{"compound": "tetragonal LuFe4Al8", "space_group": "I4/mmm", "method": "r²SCAN", "real part of the dielectric constant at a wavelength of 633 nm": 0.12, "imaginary part of the dielectric constant at a wavelength of 633 nm": 17}
{"compound": "Sc4InGeC2", "space_group": "P-6m2", "method": "r²SCAN", "real part of the dielectric constant at a wavelength of 633 nm": -3.1, "imaginary part of the dielectric constant at a wavelength of 633 nm": 14}